According to DFT-PBEsol, CuCNSe [P63mc] has a polycrystalline shear wave velocity of 2.019 km/s and a Debye temperature (elastic) of 252.7 K.
At the DFT-PBEsol level, PtAg3 [P63/mmc] (started as P63/mmc) shows a polycrystalline shear wave velocity of 1.613 km/s and a Debye temperature (elastic) of 208.1 K.
According to PET-OMAD-S (machine-learned potential), BeZnGe2N4 [Aem2] has a polycrystalline shear wave velocity of 4.444 km/s and a Debye temperature (elastic) of 675.4 K.
According to DFT-PBEsol, LuGe [Cmcm] has a polycrystalline shear wave velocity of 2.424 km/s and a Debye temperature (elastic) of 292.7 K.
According to EAM (force field), FeCo2Al3 [I4/mmm] (I4/mmm order with 67% unlike pairs) has a polycrystalline shear wave velocity of 2.632 km/s and a Debye temperature (elastic) of 374.4 K.
At the DFT-PBEsol level, Co4Ni3 [I4/mmm] shows a polycrystalline shear wave velocity of 3.480 km/s and a Debye temperature (elastic) of 530.0 K.
According to DFT-r2SCAN, Cu2Cr3SbS8 [R-3m] has a polycrystalline shear wave velocity of 3.233 km/s and a Debye temperature (elastic) of 409.7 K.
According to DFT-HSE06, PdNiCuSb [Pmmm] has a polycrystalline shear wave velocity of 2.043 km/s and a Debye temperature (elastic) of 281.4 K.